Simulation summary

crystal, space group, case, theory, remark, result, observed
SnPt2Se6, -, 2D sheet, HSE06, -, calculated E_g^dir 2.027 eV, -
TiN, Fm-3m, in the unit cell of TiC, MACE-MPA-0 (machine-learned potential), without LO-TO splitting, maximum zone-center phonon frequency (no LO-TO splitting) 385 cm⁻¹, -
GaAlAsSb, Pmm2, -, PBEsol, -, cell volume per atom 26 Å^3/atom, -
hexagonal K3Sb, -, +2% (0001) biaxial strain, GW (G0W0 from PBE), -, calculated E_g^dir 0.723 eV, "unstrained K3Sb (α, P63/mmc): band gap = 1.1 eV"
Zn4S3Se, Pm, -, PBEsol, -, cell volume per atom 20 Å^3/atom, -
ScInSi2O7, C2, +2.25% shear strain between [010] and [001], PBEsol, -, average nearest-neighbor distance 1.718 Å; shortest bond length from O to its first coordination sphere 1.621 Å; longest O–neighbour distance in the first coordination sphere 1.649 Å, -
TiMoGe2, P-6m2, +1.6% biaxial strain in the (0001) plane, r2SCAN, -, DOS near E_F (about ±0.2 eV) 0.605 states/eV per atom; mean magnitude of the group velocity on the Fermi surface 3.865 10⁵ m/s; E_strain 2.433 meV/atom; avg. in-plane stress (+ = tension) 1.597 GPa, -
SrHfMo2P6, Pma2, +1.5% (001) biaxial strain, PET-OMAD-S (machine-learned potential), -, E_strain 5.261 meV/atom; avg. in-plane stress (+ = tension) 3.210 GPa, -
Al3P2As, P3m1, -, PBE0, -, calculated energy band gap 2.7 eV, -
CuPt-ordered Ga2AsSb, R3m, -1.5% (0001) biaxial strain, PET-OMat-S (machine-learned potential), -, cell volume per atom 26 Å^3/atom, -
NbMo3Te8, P-6m2, -, PET-MAD-S 1.6 (machine-learned potential), doubtful: it includes the strain energy of another functional's geometry, E_f -0.4 eV per atom, -
BaSnSe2Te, -, 2D sheet, optB86b-vdW, doubtful: it includes the strain energy of another functional's geometry, E_f -0.5 eV per atom, -
HfTiS2Se2, C2, in the unit cell of HfSnS2Se2, PET-OMat-S (machine-learned potential), without LO-TO splitting, maximum zone-center phonon frequency (no LO-TO splitting) 383 cm⁻¹, -
Y2GeSiO7, Cm, -, SevenNet-l3i5 (machine-learned potential), without LO-TO splitting, maximum zone-center phonon frequency (no LO-TO splitting) 981 cm⁻¹, -
In3Al2BP6, Cm, -, AM05, -, effective mass of electrons 0.41 m_e, -
MoNbCo6, P4/mmm, -, r²SCAN+rVV10, doubtful: it includes the strain energy of another functional's geometry, E_f 0.1 eV per atom, -